layered hexagonal (held flat) AlN with B on 4.17% of the cation sites and La on 4.17% of the cation sites, stress-free, one quasi-random Al44B2La2N48 cell / r²SCAN (remark: not checked against measurements) / relative energy with respect to the wurtzite phase 306.5 meV per formula unit
Σ3 (22-1)/(001)[1-10] asymmetric tilt grain boundary in fcc Cu, tensile test perpendicular to the GB plane at 0 K with fixed in-plane lattice parameters, 42-site bicrystal 2.5 Å wide at its narrowest, GBs 13 Å apart, E_cut = 450 eV / r²SCAN (remark: not checked against measurements; usually a few % past an instability) / ideal tensile strength (ITS, max. normal stress) 21.4 GPa
alpha-quartz germanium oxide, H–Y defect pair (H_i–Y_Ge), charge state +1, total spin 1/2, approximate point group C1 / HSE (remark: a lower, rearranged state exists) / combined contribution of all germanium atoms to the net spin magnetisation -0.01 electrons / combined contribution of all hydrogen atoms to the net spin magnetisation 0.00 electrons / combined contribution of all oxygen atoms to the net spin magnetisation 1.01 electrons / combined contribution of all yttrium atoms to the net spin magnetisation 0.00 electrons
the gas-phase reaction AlMeCl2 + HF → AlMeFCl + HCl / transition-state theory on CCSD(T)//PBE0-D3(BJ) (remark: not checked against measurements; the saddle lies below the separated products; the reactants first form a complex; the barrier from the reactants' complex may be much higher) / lg(k′/s⁻¹) at 200 °C and 100 Pa coreactant partial pressure, pseudo-first-order 6.0 / lg(k′/s⁻¹) at 300 °C and 100 Pa coreactant partial pressure, pseudo-first-order 5.4 / lg(k′/s⁻¹) at 400 °C and 100 Pa coreactant partial pressure, pseudo-first-order 5.0
ordered Hf0.5Zr0.5O2 (space group Pc), C incorporated on the O sublattice, O site, CN = 2 Hf + 2 Zr, ⟨d⟩ = 2.19 Å, M = 0 μB (q = +4) and 1 μB (q = +3), metastable geometry for q = +4 / HSE (remark: it has rearranged away from the named sites) / generalized coordinate change ΔQ, charge states +4/+3 3.09 amu^½ Å / ΔR_max between charge states +4 and +3 0.20 Å
unpassivated θ-TaN(0001), Ta-terminated, ordered monolayer of the phosphonic acid C10H6F17O3P (R-PO(OH)2 → RPO3H* + ½ H2, R = 1H,1H,2H,2H-perfluorodecyl) / r2SCAN+rVV10 on rev-vdW-DF2 geometries (remark: not checked against measurements; the uncoated surface has a lower, rebuilt form; a small difference, which magnifies errors; at one density or more, a packing that reacted further is lower, so the layer may not last) / energy change per molecule added on taking the packing density from 2.69 to 3.36 per nm² (negative if energy is released) -3.3 eV
amorphous indium-gallium oxide (3:1 In:Ga), O atom (bonded to 1 In and 2 Ga; to 2 In and 2 Ga without the defect; 3.15 Å from the defect) at an O vacancy (charge +2; the missing O was bonded to 2 In and 1 Ga; nearest metals Ga at 2.1 Å, In at 2.5 Å, In at 2.7 Å, In at 3.1 Å and In at 3.2 Å) / LAK on r2SCAN geometries (remark: such values missed their lab check; a learned potential made the glass) / ¹⁷O quadrupolar coupling constant C_Q 3.85 MHz
uncovered (111) face of aluminum, band of the antisymmetric deformation of CH3 bonded to Si (6 modes per cell) at the reacting site after the step SiMe3(NMe2) → SiMe3* + NMe2*, computational cell 1.1 nm² in area / rev-vdW-DF2 (remark: not checked against measurements; the product may have lower forms) / IIR per cell (E ⊥ surface) 2.3 km/mol
clean Rh(111) single-crystal surface, ordered monolayer of the carboxylic acid C12H24O3 (R-COOH → RCOO* + ½ H2, R = 11-hydroxyundecyl), areal density 4.02 nm⁻², 1-molecule supercell / rev-vdW-DF2 (remark: this kind of calculation missed its lab check; such tilts were far too large) / off-normal tilt of the molecular chains 46 deg
α-cristobalite SiO2(101) with a single-silanol density of 4.9 nm⁻², band of the wag of NH2 bonded to Mo (one mode per cell) at the reacting site after the step O-MoOCl3* + NH3 → O-MoOCl2(NH2)* + HCl (earlier: MoOCl4 binds at O-H and loses Cl as HCl), computational cell 1.6 nm² in area / GGA-PBEsol (remark: not checked against measurements; the product may have lower forms) / IIR per cell (E ⊥ surface) 1.6 km/mol
monoclinic zirconium oxide (space group P2_1/c), N–N defect pair (N_O–N_O), charge +2, spin 1, on the O site with 3 Zr at a mean 2.09 Å and the O site with 3 Zr at a mean 2.09 Å, about C1 symmetry, nucleus: Zr with 6 O at 2.03 to 2.31 Å and 1 N at 2.35 Å, 3.13 Å from the atom with the most spin / PBEsol on HSE06 geometries (remark: the ground state is unsure; the isotropic part is numerically unsure by about 3 MHz; the isotropic part lacks core polarization) / ⁹¹Zr Fermi contact term A_iso -22.1 MHz
H at an O vacancy site in amorphous In Nb oxide with In and Nb in the atomic ratio 5:1, averaged over sites, Fermi level at EC, chemical potentials from ½O2 and ½H2 / DD-PBE0 (remark: a learned potential made the glass; not checked against measurements; single trapped electrons weren't searched, and may be lower in hybrids; some of its traps are shallow in r2SCAN, and may ionise in a larger cell) / defect formation energy E^f[X^q] for q = -1 4.12 eV
HfS2:Re (space group P-3m1) with Re substituting 4.17% of Hf, [Re_Hf] = 6.2×10²⁰ cm⁻³, neutral dopants periodically arranged in the layered bulk, cell fixed to the undoped r2SCAN+rVV10 one, spin-orbit interaction omitted / LAK on r2SCAN+rVV10 geometries (remark: not checked against measurements; other states lie between the host-like edges) / calculated minimum filled-to-empty band gap E_gap of the doped material across the Brillouin-zone sampling points 1.514 eV
the aqueous cleavage of the Al-O bond of AlF2(H2O)-OAl(OH)2(H2O) (a cluster model of Al2O3) by F⁻, 3 further explicit waters, etchant at 1 mol/L, a path on which the metal first binds the new group / r2SCAN-D4/SMD//B3LYP-D4 (remark: this method missed its lab check; the metal has fewer neighbors than in many solids, so may react far more easily than its film; the metal may hold too few waters; ωB97M-V's barriers on metals are below measured ones; forms with a further bridge, which can be much lower, were left out) / free energy of activation ΔG_act (25 °C, max. rise from reactants or any prior minimum) 37.6 kJ mol⁻¹ / log₁₀(k_TST/s⁻¹) per bond (25 °C, [etchant] = 1 M) 6.2
wurtzite gallium mononitride, In–B defect pair (In_Ga–B_Ga), charge +1, C1 symmetry, local vibrational mode: the 8th highest of 9, in a phonon gap / r²SCAN (remark: its lab check passed, but had no case like this) / ¹¹B→¹⁰B isotope shift of the harmonic frequency for the defect's B atom 3.5 cm^-1
SiHCl3 on Co/Si-terminated CoSi(100) with 3.4 preadsorbed CH2CHCH2 per nm², slab area 1.17 × 10⁻¹⁴ cm² per cell / rev-vdW-DF2 (remark: this method missed its lab check on clean surfaces; the layer rearranges into a higher form than its reference, and a lower one may exist) / adsorption energy (negative values indicate binding) -0.88 eV
monoclinic gallia, Tc incorporated on the Ga sublattice, charge +1, spin 3/2, on the Ga site with 6 O at a mean 2.00 Å, about Cs symmetry, nucleus: Ga with 4 O at 1.82 to 1.86 Å, 3.38 Å from the atom with the most spin, mean of 2 alike, the higher in isotropic coupling's size of 2 such / r2SCAN on HSE06 geometries (remark: the isotropic part lacks core polarization; in a test radical the isotropic part was over 25% off the all-electron value) / ⁶⁹Ga isotropic hyperfine coupling 20.3 MHz / axial hyperfine coupling constant b of ⁶⁹Ga (with A∥ = a + 2b) 1.31 MHz
zinc-blende Si0.5Ge0.5 (space group F-43m), O–H defect pair (O_i–H_i), ordered compound, not a random alloy, M_tot(q = 0) = 1 μB, M_tot(q = -1) = 0 μB / HSE (remark: one charge is never the lowest (negative U); the carrier changes its orbital on the way; from an extrapolated curve; such barriers missed their lab check, and real ones can be far lower) / height of the crossing point above the initial-state minimum in the configuration coordinate diagram, hole capture at q = -1 0.01 eV
4H-carborundum (space group P6_3mc), O–Ga defect pair (O_i–Ga_Si), 4H polytype, charge 0, spin 1/2, on the quasi-cubic site of Si, about Cs symmetry, nucleus: Si with 4 C at 1.86 to 1.89 Å, 4.46 Å from the atom with the most spin, mean of 2 alike / r2SCAN on HSE06 geometries (remark: the isotropic part lacks core polarization) / isotropic hyperfine interaction with the ²⁹Si nucleus -13.6 MHz / A_dip(²⁹Si) (A∥ = A_iso + 2A_dip) -1.58 MHz
Si–N bond cleavage in the silicon nitride cluster model Si(NHSiH3)2(NH2)-NHSiH3 by two HF molecules in aqueous solution, with 3 extra water molecules treated explicitly, 1 mol L⁻¹ preassembled etchant, via an associative pathway / ωB97M-V/SMD//B3LYP-D4 (remark: this method missed its lab check) / relative electronic energy of the pre-reactive complex (separated reactants set to zero) -78.1 kJ mol⁻¹ / electronic energy of TS1 (Si–F bond formation and H transfer) relative to the separated reactants -62.6 kJ mol⁻¹ / electronic energy of INT1 (adduct) relative to the isolated reactants -121.5 kJ mol⁻¹ / second-step (2 H transfers) transition-state electronic energy relative to the reactants at infinite separation -102.6 kJ mol⁻¹ / electronic energy change on forming the second intermediate (an adduct) from the isolated reactants -133.8 kJ mol⁻¹ / ΔEel of the Si–N bond-breaking transition state TS3 vs. separated reactants -91.9 kJ mol⁻¹
amorphous In-Ga-Zn-O (In:Ga:Zn = 2:1:3), O atom (bonded to 3 In and 1 Ga; 3.38 Å from the defect) at an O vacancy holding one H (charge +1; as H on metal; the missing O was bonded to 1 Ga and 3 Zn; nearest metals Zn at 1.8 Å, Zn at 2.0 Å, Zn at 2.3 Å, Ga at 2.9 Å and Zn at 3.4 Å) / LAK on r2SCAN geometries (remark: such values missed their lab check; a learned potential made the glass) / ¹⁷O quadrupolar coupling constant C_Q -2.29 MHz
amorphous In-Ga-Zn-O (In:Ga:Zn = 3:2:1), O atom (bonded to 1 In and 2 Ga; 3.48 Å from the defect) at interstitial H (charge +1; as a hydroxyl; nearest metals Zn at 2.4 Å, In at 2.6 Å, Zn at 2.8 Å, Ga at 3.2 Å and Ga at 3.4 Å) / HSE06 on r2SCAN geometries (remark: such values missed their lab check; a learned potential made the glass) / ¹⁷O quadrupolar coupling constant C_Q 6.36 MHz
N2O adsorbed on Ru(0001) already carrying 2.9 PF3 adsorbates per square nanometre, slab area 1.02 × 10⁻¹⁴ cm² per cell / r2SCAN+rVV10//rev-vdW-DF2 (remark: the same calculation in rev-vdW-DF2 missed its lab check on clean surfaces; an adsorbed state may be short-lived) / weakening of adsorption relative to the clean surface (positive if weaker) 0.04 eV
otherwise hydrogen-covered germanium (001)-(2×1) surface, reaction I* + H* → HI(g) (recombinative desorption) at facing atoms of two dimer rows (Ge-I and Ge-H), slab model with a 2.56 nm² lateral cell / rev-vdW-DF2//r2SCAN+rVV10 (remark: not checked against measurements) / ΔE_rxn (separated products) 2.50 eV